Task: estimate the r2SCAN+U result for monoclinic Zn2NiSeO6 (C2/c, No. 15).
Answer: average on-site IFC (Zn) 179 N/m, average on-site IFC (Ni) 232 N/m, average on-site IFC (Se) 621 N/m and average on-site IFC (O) 245 N/m

Task: estimate the r2SCAN+U result for tetragonal FeRuO4 (I4_1md, No. 109) (at 600 K).
Answer: ω at 50% κ_ph accumulation 87 cm^-1 and ω at 90% κ_ph accumulation 209 cm^-1